Relaxed structures from a DFT study of interstitial O at the perfect basal screw dislocation in GaN (P63mc)

They can include metastable forms and reference structures, such as a clean host or a free molecule. Learned potentials proposed many of the starting structures, and made any amorphous part.

The host after the guest has left (288 Ga and 288 N atoms), relaxed in r2SCAN:
576
Lattice="16.6421 -15.5336 1.5917 16.5744 15.5336 -1.592 0 0 12.7345" pbc="T T T"
Ga 10.364 8.084 -0.658
N 23.265 7.458 -0.636
Ga 23.272 5.506 -0.512
N 12.205 7.455 -0.493
Ga 21.429 8.101 -0.479
N 21.432 10.054 -0.482
Ga 12.215 10.662 -0.531
N 21.433 4.881 -0.35
Ga 12.219 5.504 -0.423
N 17.738 7.461 -0.389
Ga 15.898 8.094 -0.4
N 15.9 10.044 -0.423
Ga 17.738 10.684 -0.402
N 15.909 4.868 -0.3
Ga 17.745 5.511 -0.289
N 17.737 12.634 -0.34
Ga 15.898 13.267 -0.336
N 12.201 2.266 -0.176
Ga 21.413 2.931 -0.154
N 17.732 2.28 -0.074
Ga 15.897 2.918 -0.116
Ga 17.755 0.331 0.14
Ga 29.772 2.919 0.139
N 15.926 -0.313 0.153
N 21.448 -0.318 0.224
Ga 12.237 0.321 0.189
N 3.867 2.277 0.188
N 17.766 -2.899 0.329
Ga 15.927 -2.263 0.306
Ga 23.262 0.349 0.293
N 12.243 -2.914 0.398
Ga 21.458 -2.268 0.41
N 10.426 -0.322 0.383
N 26.013 2.239 0.357
Ga 12.243 -4.861 0.501
Ga 10.41 -2.266 0.542
Ga 7.61 2.904 0.548
Ga 23.307 -4.851 0.624
N 23.298 -2.894 0.589
N 7.614 4.854 0.595
N 10.403 -5.494 0.674
Ga 26.065 5.467 0.691
N 27.012 -5.498 0.882
Ga 27.033 -2.304 0.931
Ga 9.444 5.492 0.95
N 9.431 7.445 0.924
Ga 24.206 8.081 0.932
Ga 6.699 -4.841 0.962
N 6.689 -2.887 0.973
N 27.086 -0.373 0.967
N 28.866 -2.928 1.136
N 24.231 4.855 1.069
N 20.503 7.46 1.128
Ga 13.134 8.087 1.107
N 13.138 10.035 1.074
Ga 20.504 10.684 1.125
Ga 4.852 -2.266 1.173
N 9.391 2.251 1.241
Ga 24.276 2.906 1.171
N 13.147 4.863 1.195
Ga 20.518 5.509 1.248
N 14.974 7.456 1.191
Ga 18.664 8.097 1.195
N 18.663 10.048 1.184
Ga 14.977 10.675 1.169
N 14.98 12.623 1.241
Ga 28.885 0.307 1.298
Ga 6.644 0.352 1.31
N 18.679 4.87 1.309
Ga 14.982 5.506 1.274
Ga 18.657 13.271 1.262
N 4.836 -0.314 1.378
N 32.543 -0.317 1.4
Ga 1.155 0.33 1.449
Ga 13.134 2.916 1.405
N 14.966 2.274 1.482
N 20.528 2.28 1.496
Ga 18.681 2.92 1.491
N 15.027 -13.261 1.68
Ga 18.689 -12.609 1.723
Ga 14.997 0.325 1.726
N 28.885 2.242 1.705
N 13.173 -0.32 1.797
N 18.694 -0.31 1.75
Ga 20.526 0.335 1.781
Ga 4.796 2.927 1.823
N 18.703 -10.659 1.893
Ga 15.022 -10.024 1.909
N 15.006 -2.906 1.913
Ga 18.693 -2.262 1.91
N 13.191 -10.67 1.981
Ga 20.538 -10.02 1.981
N 15.011 -8.075 1.989
Ga 18.697 -7.435 1.998
N 18.698 -5.485 1.994
Ga 15.008 -4.855 1.996
N 20.531 -2.899 2.003
Ga 13.168 -2.268 1.962
N 24.293 -0.306 1.984
Ga 9.443 0.323 1.964
N 6.59 2.244 2.011
Ga 27.02 2.75 2.037
N 20.536 -8.072 2.079
Ga 13.168 -7.449 2.069
N 13.171 -5.499 2.085
Ga 20.538 -4.852 2.06
N 24.239 -5.502 2.235
N 9.46 -2.904 2.176
Ga 24.246 -2.269 2.183
N 26.995 4.781 2.238
Ga 6.664 5.488 2.176
N 9.467 -8.103 2.269
Ga 24.234 -7.455 2.276
Ga 9.47 -4.854 2.277
N 7.634 -5.493 2.532
Ga 26.076 -4.869 2.458
N 26.071 -2.917 2.495
Ga 26.121 0.27 2.501
N 23.272 7.431 2.548
Ga 10.363 8.085 2.529
Ga 7.639 -2.252 2.553
N 10.389 4.854 2.584
Ga 23.295 5.468 2.687
N 12.204 7.454 2.693
Ga 21.437 8.09 2.701
N 21.436 10.046 2.701
Ga 12.209 10.667 2.656
N 3.921 -2.898 2.765
Ga 29.785 -2.282 2.756
N 7.683 -0.307 2.756
Ga 10.377 2.911 2.83
N 21.454 4.862 2.843
Ga 12.219 5.504 2.761
N 17.735 7.459 2.79
Ga 15.896 8.094 2.783
N 15.898 10.044 2.764
Ga 17.737 10.683 2.781
N 17.733 12.634 2.845
N 29.799 -0.335 2.894
N 15.906 4.867 2.88
Ga 17.742 5.509 2.885
Ga 15.894 13.267 2.853
N 2.076 -0.313 3.022
Ga 3.901 0.342 3.017
Ga 31.623 0.317 3.009
N 12.202 2.266 3.006
N 23.382 2.267 3.03
N 17.728 2.275 3.083
Ga 15.896 2.918 3.056
Ga 21.492 2.911 3.054
N 17.777 -13.259 3.293
Ga 15.953 -12.615 3.286
N 15.929 -0.315 3.332
Ga 17.76 0.328 3.317
Ga 29.818 2.91 3.295
N 21.474 -0.31 3.404
Ga 12.237 0.321 3.372
N 3.864 2.277 3.376
N 15.949 -10.666 3.481
Ga 17.782 -10.021 3.493
N 17.769 -2.899 3.509
Ga 15.929 -2.264 3.488
Ga 23.31 0.331 3.499
N 21.465 -10.656 3.575
Ga 12.245 -10.058 3.606
N 17.775 -8.072 3.583
Ga 15.936 -7.437 3.578
N 15.936 -5.488 3.587
Ga 17.774 -4.849 3.578
N 12.243 -2.915 3.58
Ga 21.464 -2.265 3.591
N 10.427 -0.322 3.566
N 12.237 -8.099 3.667
Ga 21.464 -7.445 3.685
N 21.466 -5.494 3.665
Ga 12.243 -4.862 3.68
Ga 10.411 -2.266 3.725
Ga 7.61 2.904 3.732
Ga 10.4 -7.453 3.838
Ga 23.305 -4.862 3.804
N 23.296 -2.912 3.76
N 7.614 4.854 3.779
N 23.302 -8.091 3.85
N 10.405 -5.5 3.855
Ga 26.042 5.489 3.864
N 27.008 -5.496 4.072
Ga 6.7 -4.845 4.141
Ga 27.014 -2.301 4.113
N 27.036 -0.347 4.134
Ga 9.443 5.493 4.134
N 9.429 7.446 4.109
Ga 24.199 8.091 4.108
N 6.689 -2.89 4.155
N 28.85 -2.918 4.322
N 24.23 4.835 4.3
N 20.496 7.462 4.303
Ga 13.132 8.092 4.292
N 13.132 10.041 4.26
Ga 20.502 10.685 4.304
Ga 4.853 -2.266 4.356
N 9.392 2.251 4.424
N 13.147 4.863 4.379
Ga 20.497 5.512 4.417
N 14.971 7.458 4.373
Ga 18.658 8.098 4.373
N 18.661 10.049 4.367
Ga 14.97 10.68 4.353
N 14.965 12.631 4.426
Ga 18.656 13.272 4.445
Ga 28.851 0.301 4.48
Ga 6.645 0.352 4.494
N 18.661 4.872 4.485
Ga 14.981 5.507 4.455
N 4.837 -0.315 4.562
N 32.534 -0.317 4.596
Ga 1.147 0.33 4.638
N 20.473 2.273 4.639
Ga 13.135 2.916 4.587
Ga 18.647 2.921 4.65
N 14.967 2.274 4.66
Ga 24.153 2.888 4.717
N 15.053 -13.27 4.864
Ga 18.685 -12.61 4.914
N 18.69 -0.313 4.93
Ga 14.999 0.325 4.905
N 28.897 2.247 4.869
Ga 27.166 3.004 4.854
N 13.174 -0.32 4.978
Ga 20.524 0.332 4.956
Ga 4.796 2.927 5.008
N 18.702 -10.66 5.079
Ga 15.029 -10.024 5.088
N 15.007 -2.905 5.095
Ga 13.169 -2.269 5.144
Ga 18.694 -2.263 5.093
Ga 9.444 0.323 5.148
N 13.2 -10.679 5.164
Ga 20.537 -10.021 5.166
N 15.013 -8.075 5.17
Ga 13.172 -7.443 5.242
Ga 18.697 -7.435 5.182
N 18.698 -5.485 5.177
Ga 15.01 -4.854 5.178
Ga 20.539 -4.853 5.242
N 20.532 -2.902 5.183
N 24.205 -0.36 5.19
N 6.591 2.244 5.196
N 20.535 -8.073 5.264
N 13.173 -5.496 5.263
N 9.461 -8.095 5.445
N 24.237 -5.493 5.424
N 9.462 -2.905 5.358
Ga 24.209 -2.292 5.375
N 27.038 4.861 5.4
Ga 6.665 5.49 5.36
Ga 24.234 -7.449 5.463
Ga 9.472 -4.856 5.458
Ga 26.075 -4.852 5.648
N 7.634 -5.489 5.712
N 26.06 -2.895 5.687
Ga 7.639 -2.254 5.736
Ga 26.021 0.203 5.679
N 23.252 7.469 5.723
Ga 10.362 8.09 5.713
N 25.778 2.117 5.756
N 10.389 4.854 5.768
Ga 12.201 10.682 5.84
N 3.92 -2.897 5.946
Ga 29.767 -2.266 5.947
N 7.685 -0.309 5.938
Ga 12.219 5.505 5.944
Ga 23.237 5.528 5.861
N 12.203 7.456 5.876
Ga 21.417 8.106 5.881
N 15.895 10.048 5.945
N 21.429 10.056 5.884
Ga 10.379 2.911 6.013
N 21.399 4.886 6.021
N 17.733 7.463 5.973
Ga 15.894 8.098 5.965
Ga 17.734 10.686 5.963
N 17.729 12.637 6.027
Ga 15.89 13.273 6.033
N 29.762 -0.313 6.084
N 15.901 4.869 6.063
Ga 17.736 5.512 6.067
N 2.076 -0.312 6.205
Ga 3.901 0.342 6.2
Ga 31.593 0.326 6.198
N 12.204 2.266 6.188
N 23.058 2.252 6.22
Ga 15.889 2.919 6.238
Ga 21.303 2.938 6.242
N 17.72 2.278 6.265
N 17.764 -13.257 6.485
Ga 15.936 -12.615 6.488
N 15.925 -0.313 6.514
Ga 17.756 0.33 6.497
Ga 29.744 2.931 6.536
N 21.424 -0.325 6.601
Ga 12.238 0.321 6.554
N 3.863 2.277 6.559
N 15.945 -10.665 6.669
Ga 17.78 -10.021 6.678
N 17.768 -2.9 6.691
Ga 15.929 -2.263 6.67
N 10.428 -0.321 6.749
Ga 23.243 0.34 6.697
N 21.465 -10.656 6.76
Ga 12.284 -10.005 6.788
N 12.247 -8.066 6.848
N 17.774 -8.072 6.766
Ga 15.935 -7.436 6.762
N 15.934 -5.487 6.77
Ga 17.773 -4.85 6.761
N 12.244 -2.915 6.762
Ga 21.448 -2.269 6.783
Ga 21.464 -7.442 6.87
N 21.464 -5.491 6.851
Ga 12.243 -4.863 6.862
Ga 10.412 -2.265 6.907
Ga 7.612 2.905 6.916
N 23.302 -8.089 7.035
Ga 10.397 -7.453 7.022
N 10.404 -5.5 7.037
Ga 23.303 -4.854 7
N 23.287 -2.903 6.971
N 7.615 4.854 6.962
Ga 26.018 5.468 7.05
N 25.712 2.322 7.226
N 27.005 -5.491 7.256
Ga 6.698 -4.844 7.324
N 6.689 -2.889 7.337
Ga 26.998 -2.244 7.322
N 26.984 -0.292 7.349
Ga 9.444 5.493 7.317
N 9.43 7.445 7.292
Ga 24.196 8.095 7.292
N 24.16 4.91 7.448
N 13.131 10.046 7.438
N 28.833 -2.902 7.508
Ga 4.853 -2.266 7.538
N 20.491 7.476 7.493
Ga 13.131 8.096 7.474
N 18.658 10.054 7.549
Ga 14.969 10.685 7.535
Ga 20.498 10.691 7.489
N 9.393 2.251 7.608
N 13.146 4.863 7.562
Ga 14.979 5.509 7.64
Ga 20.481 5.529 7.611
N 14.971 7.46 7.557
Ga 18.652 8.105 7.559
N 14.964 12.635 7.607
Ga 18.656 13.274 7.626
N 4.838 -0.315 7.743
Ga 28.795 0.341 7.678
Ga 6.646 0.352 7.676
Ga 24 2.963 7.724
N 18.648 4.878 7.674
N 32.528 -0.311 7.771
Ga 1.143 0.332 7.818
N 14.966 2.275 7.846
Ga 13.134 2.916 7.771
N 20.414 2.28 7.866
Ga 18.606 2.928 7.857
N 14.996 -13.258 8.06
Ga 18.684 -12.609 8.099
N 18.668 -0.315 8.12
Ga 14.997 0.325 8.09
Ga 20.493 0.337 8.147
N 28.769 2.293 8.098
N 13.172 -0.32 8.162
Ga 4.798 2.928 8.19
N 18.701 -10.658 8.264
Ga 15.027 -10.021 8.277
N 15.008 -2.902 8.278
Ga 13.168 -2.269 8.328
Ga 18.684 -2.264 8.279
Ga 9.445 0.323 8.331
N 13.192 -10.66 8.356
Ga 20.537 -10.019 8.35
N 15.013 -8.072 8.355
N 20.534 -8.071 8.448
Ga 13.176 -7.428 8.431
Ga 18.696 -7.435 8.366
N 13.174 -5.485 8.448
N 18.695 -5.486 8.362
Ga 20.535 -4.854 8.428
Ga 15.011 -4.85 8.362
N 20.521 -2.904 8.374
N 24.226 -0.295 8.378
N 6.592 2.245 8.378
Ga 26.98 3.031 8.436
N 9.462 -2.902 8.541
Ga 6.665 5.49 8.543
N 9.453 -8.098 8.622
Ga 24.235 -7.448 8.647
N 24.239 -5.493 8.61
Ga 9.47 -4.852 8.641
Ga 24.232 -2.242 8.565
N 27.007 4.947 8.617
Ga 26.074 -4.842 8.831
N 7.631 -5.483 8.896
N 26.06 -2.889 8.879
Ga 7.639 -2.252 8.918
Ga 25.994 0.457 8.915
N 23.254 7.484 8.918
Ga 10.364 8.088 8.894
N 10.39 4.853 8.951
Ga 23.241 5.544 9.049
Ga 12.202 10.684 9.02
N 3.919 -2.892 9.129
Ga 29.766 -2.254 9.124
N 7.685 -0.307 9.121
Ga 12.22 5.505 9.128
N 12.204 7.455 9.058
Ga 15.894 8.098 9.149
Ga 21.417 8.115 9.07
N 15.897 10.048 9.126
N 21.428 10.063 9.068
Ga 17.735 10.687 9.148
Ga 10.38 2.91 9.197
N 15.899 4.87 9.25
N 21.408 4.891 9.205
N 17.733 7.466 9.16
N 17.734 12.637 9.209
Ga 15.894 13.272 9.213
N 29.761 -0.302 9.251
N 23.119 2.266 9.346
Ga 17.732 5.517 9.259
N 2.077 -0.31 9.383
Ga 3.902 0.342 9.381
Ga 31.593 0.328 9.375
N 12.205 2.266 9.374
Ga 15.879 2.92 9.432
Ga 21.336 2.94 9.424
N 17.704 2.279 9.471
N 17.757 -13.255 9.664
Ga 15.927 -12.612 9.667
N 15.918 -0.314 9.702
Ga 12.239 0.32 9.739
Ga 17.746 0.33 9.688
N 3.863 2.277 9.74
Ga 29.742 2.926 9.705
N 21.425 -0.318 9.783
N 15.945 -10.663 9.853
N 21.466 -10.655 9.943
Ga 17.779 -10.02 9.862
Ga 15.934 -7.435 9.948
Ga 17.771 -4.85 9.946
N 12.244 -2.913 9.947
N 17.763 -2.9 9.879
Ga 15.925 -2.263 9.856
N 10.428 -0.321 9.933
Ga 23.238 0.346 9.873
Ga 12.266 -9.994 9.976
N 12.247 -8.053 10.03
N 17.773 -8.071 9.951
N 15.933 -5.486 9.955
N 21.466 -5.488 10.034
Ga 12.241 -4.86 10.048
Ga 21.45 -2.267 9.964
N 25.969 2.319 9.997
Ga 21.465 -7.441 10.053
N 23.291 -2.892 10.146
Ga 10.411 -2.265 10.091
Ga 7.612 2.904 10.098
N 7.615 4.854 10.145
N 23.302 -8.09 10.217
Ga 10.393 -7.45 10.199
N 10.402 -5.495 10.219
Ga 23.305 -4.846 10.177
Ga 26.037 5.527 10.248
N 27.009 -5.494 10.434
Ga 6.697 -4.839 10.508
N 6.689 -2.885 10.521
Ga 27.004 -2.227 10.495
Ga 9.444 5.492 10.5
N 9.43 7.445 10.473
Ga 24.195 8.11 10.484
N 27.006 -0.279 10.551
N 24.209 4.889 10.617
N 13.137 10.039 10.616
N 28.838 -2.9 10.689
Ga 4.852 -2.265 10.722
Ga 24.216 2.934 10.745
N 13.147 4.863 10.747
N 14.973 7.458 10.742
N 20.495 7.474 10.679
Ga 13.134 8.091 10.655
Ga 18.656 8.103 10.746
N 18.66 10.053 10.733
Ga 14.975 10.679 10.718
Ga 20.501 10.69 10.676
N 9.393 2.251 10.791
Ga 14.981 5.508 10.827
Ga 20.493 5.527 10.799
N 14.978 12.627 10.789
Ga 18.657 13.273 10.81
N 4.837 -0.314 10.926
N 32.538 -0.311 10.945
Ga 28.823 0.331 10.863
Ga 6.646 0.352 10.86
N 18.659 4.877 10.858
Ga 1.15 0.333 10.997
N 14.966 2.276 11.041
N 20.446 2.28 11.047
Ga 13.134 2.916 10.959
Ga 18.629 2.927 11.042
N 14.997 -13.257 11.237
Ga 18.684 -12.608 11.277
N 13.171 -0.32 11.348
N 18.673 -0.314 11.304
Ga 14.996 0.326 11.278
Ga 20.498 0.337 11.332
N 28.818 2.273 11.285
N 18.702 -10.658 11.446
Ga 4.798 2.927 11.371
N 13.187 -10.662 11.533
Ga 15.021 -10.022 11.46
Ga 20.538 -10.019 11.533
N 15.011 -8.072 11.539
Ga 18.696 -7.434 11.549
N 18.696 -5.485 11.546
Ga 15.009 -4.851 11.547
N 15.006 -2.903 11.464
Ga 13.167 -2.269 11.513
Ga 18.686 -2.264 11.463
Ga 9.444 0.322 11.515
Ga 27.005 2.942 11.54
N 20.535 -8.07 11.631
Ga 13.172 -7.431 11.619
N 13.172 -5.486 11.635
Ga 20.536 -4.853 11.611
N 20.524 -2.902 11.557
N 24.262 -0.302 11.551
N 6.592 2.244 11.561
N 9.462 -2.902 11.725
Ga 24.239 -2.253 11.74
Ga 6.665 5.488 11.725
N 9.454 -8.061 11.819
Ga 24.235 -7.449 11.828
N 24.239 -5.494 11.788
Ga 9.472 -4.853 11.826
N 27.006 4.878 11.78
Ga 26.076 -4.854 12.006
N 7.63 -5.473 12.083
N 26.067 -2.903 12.051
Ga 7.639 -2.253 12.103
N 10.389 4.853 12.135
Ga 26.052 0.341 12.166
N 3.921 -2.893 12.315
Ga 29.782 -2.269 12.302
N 7.684 -0.308 12.306
N 29.8 -0.322 12.427
Ga 10.377 2.911 12.381
N 23.212 2.259 12.464
N 2.078 -0.311 12.566
Ga 3.903 0.342 12.565
Ga 31.619 0.327 12.554
N 17.764 -13.255 12.843
Ga 15.936 -12.611 12.841
N 15.945 -10.663 13.034
Ga 17.779 -10.02 13.044
N 21.466 -10.656 13.125
N 17.773 -8.071 13.134
Ga 15.933 -7.436 13.131
N 15.934 -5.487 13.139
Ga 17.772 -4.849 13.13
Ga 12.26 -10.019 13.157
N 12.242 -8.071 13.215
Ga 21.466 -7.441 13.236
N 21.468 -5.488 13.217
N 23.302 -8.092 13.399
Ga 10.398 -7.446 13.395
